Computed values

Within DFT-r2SCAN, melt-quenched amorphous AsSe4 (remark: a learned potential made the glass) is found to have a static dielectric constant of 9.56. Within r2SCAN with HSE06's shift, melt-quenched amorphous GaGeSe (atomic ratio Ga:Ge:Se = 14:29:57) (remark: a learned potential made the glass) is found to have a refractive index at 1550 nm of 2.891. Within DFT-HSE06, melt-quenched amorphous SiTeSe3 (remark: a learned potential made the glass) is found to have a theoretical gap without tail states of 2.20 eV. melt-quenched amorphous AsSbSe3 was studied in r2SCAN with HSE06's shift (remark: a learned potential made the glass; this method failed a lab check: Tauc gap, between like materials), where its theoretical Tauc gap equals 1.49 eV. Within DFT-r2SCAN, melt-quenched amorphous Al–Si–Mg–K–O (12.6 at.% Al, 11.7 at.% Si, 10 at.% Mg, 9.1 at.% K and 56.7 at.% O) (remark: a learned potential made the glass) is found to have a static dielectric constant of 7.03. Within r2SCAN+rVV10, melt-quenched amorphous Sr–Al–Si–O (15 at.% Sr, 13.4 at.% Al, 12.2 at.% Si and 59.4 at.% O) (remark: a learned potential made the glass) is found to have a density of 3.377 g/cm³, a Young's modulus of 69.7 GPa, a mean coordination of the cations of 5.02, a mean bond length of 2.142 Å and a formation energy of -3.22 eV/atom. amorphous In56Hf28Mg16 oxide was studied in r2SCAN+rVV10 (remark: a learned potential made the glass), where its density equals 7.234 g/cm³, its Young's modulus equals 117 GPa, its mean coordination of the cations equals 5.69, its mean bond length equals 2.124 Å and its formation energy equals -2.54 eV/atom. amorphous Ge34Ga24Se42 was studied in r2SCAN+rVV10 (remark: a learned potential made the glass), where its density equals 4.943 g/cm³, its Young's modulus equals 49.5 GPa, its mean coordination equals 3.38, its mean bond length equals 2.471 Å and its formation energy equals -0.270 eV/atom. melt-quenched amorphous SiSbSe (atomic ratio Si:Sb:Se = 16:20:64) was studied in r2SCAN with HSE06's shift (remark: a learned potential made the glass), where its refractive index at 1550 nm equals 2.659. Within r2SCAN+rVV10, melt-quenched amorphous SiTeSe (atomic ratio Si:Te:Se = 9:62:29) (remark: a learned potential made the glass) is found to have a density of 5.100 g/cm³, a Young's modulus of 18.2 GPa, a mean coordination of 2.34, a mean bond length of 2.624 Å and a formation energy of -0.0116 eV/atom. Within r2SCAN with HSE06's shift, melt-quenched amorphous Bi–Nb–Te–O (19.4 at.% Bi, 7.4 at.% Nb, 8.5 at.% Te and 64.7 at.% O) (remark: a learned potential made the glass) is found to have a theoretical Tauc gap of 3.51 eV and a refractive index at 633 nm of 2.342. Within r2SCAN+rVV10, amorphous Si64C36 at 2.618 g/cm³ (remark: a learned potential made the glass) is found to have a Young's modulus of 197 GPa, a mean bond length of 2.058 Å, a formation energy of 0.249 eV/atom and a pressure of -5.3 GPa. Within DFT-r2SCAN, melt-quenched amorphous Ta–Zr–O (17.1 at.% Ta, 13.4 at.% Zr and 69.5 at.% O) (remark: a learned potential made the glass) is found to have a static dielectric constant of 21.6. a-WMoZr (atomic ratio W:Mo:Zr = 67:21:12) was studied in DFT-r2SCAN (remark: a learned potential made the glass), where its density equals 14.93 g/cm³, its mean coordination equals 12.8, its mean bond length equals 2.929 Å and its formation energy equals 0.347 eV/atom. Within r2SCAN+rVV10, melt-quenched amorphous Hf–Al–Si–O–N (19.1 at.% Hf, 17.2 at.% Al, 2.7 at.% Si, 43.9 at.% O and 17.1 at.% N) (remark: a learned potential made the glass) is found to have a density of 6.855 g/cm³, a Young's modulus of 156 GPa, a mean coordination of the cations of 5.15, a mean bond length of 1.989 Å and a formation energy of -2.86 eV/atom. Within DFT-r2SCAN, a-NiMoTa (atomic ratio Ni:Mo:Ta = 60:26:14) (remark: a learned potential made the glass) is found to have a density of 10.98 g/cm³, a mean bond length of 2.638 Å and a formation energy of 0.0168 eV/atom. amorphous In83Sn12Si5 oxide was studied in DFT-r2SCAN (remark: a learned potential made the glass), where its static dielectric constant equals 17.0. Within DFT-r2SCAN, amorphous Hf53Al47 oxide (remark: a learned potential made the glass) is found to have a static dielectric constant of 15.0. melt-quenched amorphous Zr–Sr–Sc–O–N (28.9 at.% Zr, 6.9 at.% Sr, 2.3 at.% Sc, 49.6 at.% O and 12.4 at.% N) was studied in DFT-r2SCAN (remark: a learned potential made the glass), where its static dielectric constant equals 22.3. melt-quenched amorphous Si–Ba–O–N (34.4 at.% Si, 6.1 at.% Ba, 28.6 at.% O and 30.9 at.% N) was studied in r2SCAN with HSE06's shift (remark: a learned potential made the glass), where its theoretical Tauc gap equals 4.93 eV and its refractive index at 633 nm equals 1.755. Within r2SCAN+rVV10, melt-quenched amorphous GeTe (atomic ratio Ge:Te = 47:53) (remark: a learned potential made the glass) is found to have a density of 5.509 g/cm³, a Young's modulus of 26.0 GPa, a mean coordination of 2.93, a mean bond length of 2.715 Å and a formation energy of 0.0622 eV/atom. Within r2SCAN+rVV10, melt-quenched amorphous In33.6Zn4.9Ga2.5O59 (remark: a learned potential made the glass) is found to have a density of 6.722 g/cm³, a Young's modulus of 113 GPa, a mean coordination of the cations of 5.42, a mean bond length of 2.136 Å and a formation energy of -1.78 eV/atom. Within DFT-r2SCAN, melt-quenched amorphous Hf–Sc–O–N (21.8 at.% Hf, 15.1 at.% Sc, 56.8 at.% O and 6.3 at.% N) (remark: a learned potential made the glass) is found to have a static dielectric constant of 22.8. melt-quenched amorphous Si–Y–Ti–O–N (27.4 at.% Si, 5.8 at.% Y, 2.9 at.% Ti, 53 at.% O and 10.9 at.% N) was studied in DFT-HSE06 (remark: a learned potential made the glass), where its theoretical gap with tail states equals 3.44 eV.